With LDA, we obtain for C54-TiSi2 (at 1.5 GPa) a D(E) averaged from about 0.2 eV below to about 0.2 eV above E_F of 0.358 states/eV per atom. With HSEsol, we obtain for In2PAs in P3m1 (+3% biaxial strain in the (0001) plane) a computed band-gap energy of 0.34 eV. Calculations on ZrSn3S8 in R-3m (+0.8% uniaxial strain along [0001]) with r2SCAN+D3(BJ)-ATM (remark: doubtful) yield a directional harmonic mean hole mass ⟨1/m_h*⟩⁻¹ of 0.862 mₑ. With LDA, we obtain for wurtzite ZnS in P63mc (started as wurtzite) (remark: doubtful: it includes the strain energy of another functional's geometry) a heat of formation of -0.90 eV/atom. In experiments on ZnS (phase not stated), the formation enthalpy is -202.9 kJ/mol, or -1.051 eV/atom (298 K). Calculations on Mg2SnGeO6 in R3 (+0.8% uniaxial strain along [1-100]) with rigid-ion Morse (force field) yield a cell volume per atom of 10.7 Å³ per atom. Calculations on Fe3GaO6 in R3 (-0.5% biaxial strain in the (0001) plane) with mBJ yield a computed band-gap energy of 2.18 eV. With PET-OMat-S (machine-learned potential), we obtain for Fe3Pd2 in I4/mmm a VRH shear modulus G of 28.13 GPa, a VRH Young's modulus of 78.63 GPa, a single-crystal elastic constant C11 of 225.7 GPa, a single-crystal elastic constant C12 of 36.79 GPa, a single-crystal elastic constant C13 of 112.5 GPa and a single-crystal elastic constant C33 of 185.2 GPa. Calculations on La2TiFeO6 in R-3 with HSE03 yield a magnetic moment of 0.40 μB per atom. Calculations on V3Mn3Sn2 in P-6m2 (+1.6% biaxial strain in the (0001) plane, other dimensions held) with PBEsol yield a magnetic moment of 0.40 μB per atom. With PBE, we obtain for In3V3N8 in Pm (+2.4% biaxial strain in the (001) plane) a computed band-gap energy of 1.16 eV. Calculations on W2MoSi6 in C222 (+1.6% biaxial strain in the (100) plane, other dimensions held) with r2SCAN yield an E_strain of 11.88 meV atom⁻¹ and an average in-plane normal stress (+ tensile, − compressive) of 8.696 GPa. Calculations on YGa5 in P6/mmm with PBE yield a D(E) averaged from about 0.2 eV below to about 0.2 eV above E_F of 0.520 states/eV per atom. With MACE-MPA-0 (machine-learned potential), we obtain for WMo3N4 in P-6m2 a cell volume per atom of 9.9 Å³ per atom. Calculations on Nb4TaC2N3 in P-6m2 with MACE-MPA-0 (machine-learned potential) yield a single-crystal elastic constant C44 of 82.63 GPa, a Poisson's ratio (Hill) of 0.339, a polycrystalline longitudinal elastic wave velocity v_l of 7.448 km/s, a polycrystalline transverse sound velocity of 3.675 km/s and a Debye temperature (elastic) of 548.2 K. Calculations on CoPd3GeSi3 in Pm (at 2 GPa) with PBE yield a D(E) averaged from about 0.2 eV below to about 0.2 eV above E_F of 0.295 states/eV per atom. With PBE+D3(BJ), we obtain for WNbS3Te in P3m1 (remark: doubtful) a cell volume per atom of 19.3 Å³ per atom. With revTPSS, we obtain for InAlPAs in Pmm2 (at 1 GPa) a computed smallest direct gap of 1.175 eV. Calculations on Hg2STe in P3m1 with PBEsol yield a bulk elastic modulus of 48 GPa. With r2SCAN, we obtain for Ga4PAs3 in P-4m2 a heat of formation of -0.47 eV/atom. With PW91, we obtain for MgScGaSnN4 in Pm (+2.4% biaxial strain in the (100) plane) a cell volume per atom of 14.3 Å³ per atom. With PBE, we obtain for Co4B3 in C2/c (+1.5% biaxial strain in the (100) plane) a longest B bond length in the first coordination shell of 2.483 angstrom and a relative change in the (100) interplanar spacing of -1.064 %. With LDA, we obtain for Mg2GaAl3O8 in Cm a computed smallest direct gap of 3.396 eV. Calculations on NbMnSi in P-62m with PBEsol yield a D(E) averaged from about 0.2 eV below to about 0.2 eV above E_F of 0.685 states/eV per atom, a spin polarization near the Fermi level of 40.41 % and a largest local spin magnetic moment μ_spin of 0.679 μ_B. Calculations on NaCuS in P4/nmm (+3% biaxial strain in the (001) plane, other dimensions held) with r2SCAN (remark: without LO-TO splitting) yield an ω_max(Γ) of 253 1/cm.